Calculated properties

Q: What does DFT-r2SCAN give for a He interstitial in Lu₂N (No. 187)?
A: The E_bind (single He interstitial) is -1.93 eV, the effective volume of one added helium atom is 1.8 Å³ and the change in total magnetization of the cell upon insertion of one He atom is -0.93 Bohr magnetons.

Q: What does DFT-r2SCAN give for a He interstitial in Ag₂Lu₄Na₃O₁₀Y (No. 166) (remark: in a cell of 60 atoms)?
A: The E_bind (single He interstitial) is -0.87 eV and the effective volume of one added helium atom is -0.6 Å³.

Task: estimate the DFT-PBEsol result for a He interstitial in sodium germanate (No. 144).
Answer: E_bind (single He interstitial) -0.53 eV, effective volume of one added helium atom 4.9 Å³ and change in total magnetization of the cell upon insertion of one He atom 0.00 Bohr magnetons

Task: estimate the DFT-r2SCAN result for a He interstitial in C₈Sc₃Zr₆ (No. 164).
Answer: E_bind (single He interstitial) -1.15 eV, effective volume of one added helium atom 4.1 Å³ and change in total magnetization of the cell upon insertion of one He atom 0.00 Bohr magnetons

Task: estimate the DFT-r2SCAN result for a He interstitial in C₉NaNb₂Ta₇ (No. 123).
Answer: E_bind (single He interstitial) -0.97 eV and effective volume of one added helium atom 2.9 Å³

Q: What does DFT-r2SCAN give for interstitial He in Sc6C4O (C2/m) (remark: in a cell of 22 atoms)?
A: The E_bind (single He interstitial) is -0.49 eV and the effective volume of one added helium atom is 2.1 Å³.

Q: What does DFT-r2SCAN give for interstitial He in Sc6Hf2C7 (Fm-3m)?
A: The E_bind (single He interstitial) is -0.61 eV, the effective volume of one added helium atom is -0.1 Å³ and the change in total magnetization of the cell upon insertion of one He atom is 0.79 Bohr magnetons.

Task: estimate the DFT-r2SCAN result for a He interstitial in O₆ScTi₈ (No. 10).
Answer: E_bind (single He interstitial) -0.72 eV, effective volume of one added helium atom 2.6 Å³ and change in total magnetization of the cell upon insertion of one He atom 0.00 Bohr magnetons

Q: What does DFT-r2SCAN give for a He interstitial in GaPt₂Y (No. 194) (remark: in a cell of 24 atoms)?
A: The E_bind (single He interstitial) is -1.39 eV and the effective volume of one added helium atom is 4.1 Å³.

Task: estimate the DFT-r2SCAN result for interstitial He in Bi3GeVMoO12 (Fdd2).
Answer: E_bind (single He interstitial) -0.61 eV, effective volume of one added helium atom 5.2 Å³ and change in total magnetization of the cell upon insertion of one He atom 0.00 Bohr magnetons

Task: estimate the DFT-r2SCAN result for interstitial He in NiRuP6 (C2/m).
Answer: E_bind (single He interstitial) -0.17 eV, effective volume of one added helium atom 0.8 Å³ and change in total magnetization of the cell upon insertion of one He atom 0.00 Bohr magnetons

Q: What does DFT-r2SCAN give for interstitial He in Ca3MnN3 (R-3c)?
A: The E_bind (single He interstitial) is -0.72 eV, the effective volume of one added helium atom is 1.2 Å³ and the change in total magnetization of the cell upon insertion of one He atom is 0.00 Bohr magnetons.